Simulation summary

At the r²SCAN level, the recoil ejection of SiH from the surface of Si(111), with one H on each top Si atom (kick 25° from the outward normal at a random open azimuth to the group SiH as a whole, which has 3 Si-Si bonds to the surface and whose Si lies 1.50 Å below the highest atom, 1.15 nm² cell at 0 K) (remark: Bader's method divides the host's own bonds unreliably) shows an atoms-in-molecules (AIM) charge on the kicked Si before the impulse of 0.66 e and a pre-recoil average Bader net charge of the silicon atoms bonded to it of -0.03 e.